Simulation summary

We ran HSE06@PBE on ordered W0.5Mo0.5SeTe [Cm, #8] (uniaxial strain ∥ [010]: +2.4%) and found that its calculated E_g is 1.19 eV.